First-principles data

rev-vdW-DF2//r²SCAN+rVV10 run on bare W(110) surface, reaction Hf(NMe2)4 → Hf(NMe2)3* + NMe2* (Hf(NMe2)4 = tetrakis(dimethylamido)hafnium) at a full inhibitor layer of pinacolborane (bound by HBpin → BC6H12O2* + ½ H2; 2.7 per nm²), lateral cell area: 1.48 nm² (remark: not checked against measurements; from a constrained structure, not a true saddle; the inhibitors move aside, over an unknown barrier) finished: ETS − E(separated reactants) = 4.31 eV, barrier height measured from the adsorbed state = 4.98 eV, change in transition-state energy due to the inhibitor (inhibited − uninhibited, most favorable site on each) = 7.31 eV
optB88-vdW//r²SCAN+rVV10 run on clean TiN(100), reaction [C9H15N2]* + Ru(tmm)(CO)3 → [C9H15N2]Ru(tmm)(CO)2* + CO (Ru(tmm)(CO)3 = tricarbonyl(trimethylenemethane)ruthenium) at a full inhibitor layer of 1,3-diisopropylimidazol-2-ylidene (bound by IiPr → C9H15N2* + ½ H2; 1.7 per nm²), less one molecule per cell,, lateral cell area: 1.78 nm² (remark: not checked against measurements; a lower path may exist; from a constrained structure, not a true saddle; other bonds change too; the true top may be higher) finished: ETS − E(separated reactants) = 1.70 eV, barrier height measured from the adsorbed state = 3.05 eV
rev-vdW-DF2//r²SCAN+rVV10 run on amorphous HfO2 surface with an OH density of 6.7 nm⁻², reaction O-H* + InMe3 → O-InMe2* + CH4 (InMe3 = trimethylindium) at a full inhibitor layer of aniline (bound by aniline + OH* → C6H6N* + H2O; 4.2 per nm²), lateral cell area: 1.19 nm² (remark: not checked against measurements; one patch of a glass that a learned potential made) finished: ETS − E(separated reactants) = 0.97 eV, barrier height measured from the adsorbed state = 1.51 eV, change in transition-state energy due to the inhibitor (inhibited − uninhibited, most favorable site on each) = 1.53 eV, adsorbed-product state energy with respect to the isolated reactants = -0.70 eV, overall reaction energy, separated reactants to separated products = -1.30 eV
ωB97M-V//r²SCAN+rVV10 run on amorphous Al2O3 (7.2 OH/nm²) after O-H* + RuCp2 → O-Ru(C5H5)* + CpH, reaction Ru(C5H5)* + H2 → RuH(C5H5)* + H* (with that H on an atom that held the fragment), lateral cell area: 1.11 nm² (remark: not checked against measurements; one patch of a glass that a learned potential made; the slab has a lower form) finished: ETS − E(separated reactants) = 0.92 eV, adsorbed-product state energy with respect to the isolated reactants = 0.10 eV
rev-vdW-DF2//r²SCAN+rVV10 run on bare Cu(111) surface, reaction RuO4 → RuO3* + O* at a full inhibitor layer of butyltrihydroxysilane (bound by Si(nBu)(OH)3 → SiC4H11O3* + ½ H2; 5.4 per nm²), less one molecule per cell,, lateral cell area: 1.48 nm² (remark: not checked against measurements; the inhibitors move aside, over an unknown barrier; the reference layer relaxed to a lower form; the top may be a constrained point on the way into the layer) finished: ETS − E(separated reactants) = 0.10 eV, change in transition-state energy due to the inhibitor (inhibited − uninhibited, most favorable site on each) = 1.90 eV
optB88-vdW//r²SCAN+rVV10 run on amorphous SiO2 surface with an OH density of 4.1 nm⁻², reaction O-[C3H9Si]* + LaCp3 → O-La(C5H5)2* + [C3H9Si]C5H5 (LaCp3 = tris(cyclopentadienyl)lanthanum) at a full inhibitor layer of (dimethylamino)trimethylsilane (bound by SiMe3(NMe2) + H* → SiC3H9* + C2H7N; 2.8 per nm²), less one molecule per cell,, lateral cell area: 1.45 nm² (remark: not checked against measurements; one patch of a glass that a learned potential made; the slab has a lower form) finished: ETS − E(separated reactants) = 1.82 eV, barrier height measured from the adsorbed state = 3.10 eV, adsorbed-product state energy with respect to the isolated reactants = 0.42 eV, overall reaction energy, separated reactants to separated products = 0.45 eV
ωB97M-V//r²SCAN+rVV10 run on hydroxylated (0001) face of hexagonal La2O3 at an areal OH density of 10.0 nm⁻², reaction [C4H9S]* + Hf(NMe2)4 → NMe2* + [C4H9S]Hf(NMe2)3 (Hf(NMe2)4 = tetrakis(dimethylamido)hafnium) at a full inhibitor layer of butanethiol (bound by BuSH + OH* → C4H9S* + H2O; 5.8 per nm²), less one molecule per cell,, lateral cell area: 1.20 nm² (remark: not checked against measurements; from a constrained structure, not a true saddle; other bonds change too; the slab has a lower form; the surface has many forms, and lower ones may exist) finished: ETS − E(separated reactants) = 3.15 eV, barrier height measured from the adsorbed state = 4.04 eV
r²SCAN+rVV10 run on a-MoO3 with 4.1 OH/nm² (Mo native oxide model), reaction [C5H4N]H* + Hf(NMe2)4 → [C5H4N]Hf(NMe2)3* + HNMe2 (Hf(NMe2)4 = tetrakis(dimethylamido)hafnium) at a full inhibitor layer of pyridine (bound by pyridine → C5H4N* + H*; 2.0 per nm²), lateral cell area: 1.46 nm² (remark: not checked against measurements; from a constrained structure, not a true saddle; its electronic state is in doubt; one patch of a glass that a learned potential made) finished: ETS − E(separated reactants) = -0.94 eV, barrier height measured from the adsorbed state = 0.10 eV
r²SCAN+rVV10 run on Ru(0001), with a quarter layer of O in hcp hollows (2×2), reaction HfCp(NMe2)3 → Hf(NMe2)3* + C5H5* (HfCp(NMe2)3 = (cyclopentadienyl)tris(dimethylamido)hafnium), 1.01 nm² cell (remark: this method missed its lab check on barriers; from a constrained structure, not a true saddle) finished: ETS − E(separated reactants) = -1.77 eV
ωB97M-V//r²SCAN+rVV10 run on amorphous Si3N4 with 4.3 NH2 and 4.3 NH per nm², carrying the product of CoCp(CO)2 → Co(C5H5)(CO)* + CO, reaction Co(C5H5)(CO)* + H2 → CoH(CO)* + CpH, lateral cell area: 1.16 nm² (remark: not checked against measurements; a spin crossing wasn't calculated; its edge-sharing tetrahedra may be unusually reactive; one patch of a glass that a learned potential made; the precursor's own reaction is doubtful; the reference surface relaxed to a lower form; the slab has a lower form) finished: ETS − E(separated reactants) = 1.37 eV
optB88-vdW//r²SCAN+rVV10 run on Si(100)-(2×1), with one NH2 and one H on each dimer, and every NH2 on the same side of the row, reaction [C4H9S]* + MoO2Cl2 → Cl* + [C4H9S]MoO2Cl at a full inhibitor layer of butanethiol (bound by BuSH + NH2* → C4H9S* + NH3; 3.4 per nm²), less one molecule per cell,, 1.18 nm² cell (remark: not checked against measurements) finished: ETS − E(separated reactants) = -0.07 eV, barrier height measured from the adsorbed state = 1.19 eV, adsorbed-product state energy with respect to the isolated reactants = -0.90 eV, overall reaction energy, separated reactants to separated products = 0.29 eV